Computed values

compound	space group	system	theory	result	experiment
Sn	P4₃2₁2	-	PBEsol	modulus of rigidity (Hill average) 23.67 GPa; polycrystalline Young's modulus (Hill) 58.91 GPa; elastic stiffness coefficient c11 82.83 GPa; elastic stiffness coefficient c12 16.90 GPa; elastic stiffness coefficient c13 23.71 GPa; elastic stiffness coefficient c33 55.11 GPa	Sn (body-centred tetragonal, I41/amd): shear modulus = 19 GPa; Sn (β, I41/amd): Young's modulus = 54 GPa
Li2 O6 S1 Si1	R3	-	PET-OMat-S (machine-learned potential)	modulus of rigidity (Hill average) 62.96 GPa; polycrystalline Young's modulus (Hill) 158.3 GPa; elastic stiffness coefficient c11 379.1 GPa; elastic stiffness coefficient c12 108.3 GPa; elastic stiffness coefficient c13 7.01 GPa; elastic stiffness coefficient c33 136.5 GPa	-
Al2 La1 Si2	P4/mmm	-	PET-OMAD-S (machine-learned potential)	modulus of rigidity (Hill average) 39.35 GPa; polycrystalline Young's modulus (Hill) 102.3 GPa; elastic stiffness coefficient c11 129.2 GPa; elastic stiffness coefficient c12 51.43 GPa; elastic stiffness coefficient c13 67.19 GPa; elastic stiffness coefficient c33 139.5 GPa	-
Ba1 F2	P4/nmm	-	PBEsol	modulus of rigidity (Hill average) 21.73 GPa; polycrystalline Young's modulus (Hill) 57.81 GPa; elastic stiffness coefficient c11 89.22 GPa; elastic stiffness coefficient c12 22.29 GPa; elastic stiffness coefficient c13 46.84 GPa	Ba1 F2 (Fm-3m): Young's modulus = 66.8 GPa (298 K, Hill average of single-crystal elastic constants); Ba1 F2 (phase not stated): shear modulus = 26.1 GPa (195 K, Hill average of single-crystal elastic constants)
Nb1 Ni4 Ru2 Si10 W1	C2	-	MACE-MPA-0 (machine-learned potential)	modulus of rigidity (Hill average) 45.20 GPa; polycrystalline Young's modulus (Hill) 124.3 GPa; VRH Poisson's ratio 0.375; aggregate compressional wave velocity VP 5.992 km s⁻¹; transverse sound velocity vt of the polycrystalline aggregate 2.676 km s⁻¹; elastic Debye temperature θD 368.3 K	-
LaCo12B6	R-3m	-	SevenNet-0 (machine-learned potential)	modulus of rigidity (Hill average) 78.78 GPa; polycrystalline Young's modulus (Hill) 208.8 GPa; elastic stiffness coefficient c11 310.6 GPa; elastic stiffness coefficient c12 148.1 GPa; elastic stiffness coefficient c13 145.6 GPa; elastic stiffness coefficient c33 291.1 GPa	-
Br3 Ca1 In1	R3m	in the unit cell of CaInCl₃	PET-OMAD-S (machine-learned potential)	modulus of rigidity (Hill average) 7.57 GPa; polycrystalline Young's modulus (Hill) 21.20 GPa; elastic stiffness coefficient c11 44.57 GPa; elastic stiffness coefficient c12 31.39 GPa; elastic stiffness coefficient c13 33.12 GPa; elastic stiffness coefficient c33 37.60 GPa	-
Cu3 Pt1 Rh3	R3m	-	SevenNet-l3i5 (machine-learned potential)	modulus of rigidity (Hill average) 68.58 GPa; polycrystalline Young's modulus (Hill) 185.8 GPa; elastic stiffness coefficient c11 343.0 GPa; elastic stiffness coefficient c12 176.4 GPa; elastic stiffness coefficient c13 141.7 GPa; elastic stiffness coefficient c33 315.6 GPa	-
As1 Au1 Na2 S4	Pmn2₁	-	PET-OMat-S (machine-learned potential)	modulus of rigidity (Hill average) 9.84 GPa; polycrystalline Young's modulus (Hill) 25.79 GPa; VRH Poisson's ratio 0.311; aggregate compressional wave velocity VP 3.085 km s⁻¹; transverse sound velocity vt of the polycrystalline aggregate 1.616 km s⁻¹; elastic Debye temperature θD 185.1 K	-
Mg2 N1 Sc1	R3̄m	-	r2SCAN	modulus of rigidity (Hill average) 25.70 GPa; polycrystalline Young's modulus (Hill) 67.88 GPa; elastic stiffness coefficient c11 158.7 GPa; elastic stiffness coefficient c12 46.61 GPa; elastic stiffness coefficient c13 21.63 GPa; elastic stiffness coefficient c33 95.63 GPa	-
As1 Co1 La1	I4₁md	-	SevenNet-l3i5 (machine-learned potential)	modulus of rigidity (Hill average) 16.26 GPa; polycrystalline Young's modulus (Hill) 46.02 GPa; elastic stiffness coefficient c11 109.7 GPa; elastic stiffness coefficient c12 67.55 GPa; elastic stiffness coefficient c13 88.17 GPa; elastic stiffness coefficient c33 125.2 GPa	-
Fe2 Pd1 Ru9	P4/mmm	-	PET-OMat-S (machine-learned potential)	modulus of rigidity (Hill average) 157.0 GPa; polycrystalline Young's modulus (Hill) 384.8 GPa; elastic stiffness coefficient c11 379.5 GPa; elastic stiffness coefficient c12 162.8 GPa; elastic stiffness coefficient c13 161.7 GPa; elastic stiffness coefficient c33 373.6 GPa	-